DFT results

Q: What does r2SCAN meta-GGA give for InAl4As4Sb (R3m, No. 160)?
A: The density is 4.246 g cm⁻³, the avg. NN distance rNN is 2.485 Å, the lattice parameter a is 4.144 Å, the c is 50.80 Å and the ⟨dNN⟩ (As site, 4-fold coordination) is 2.513 Å.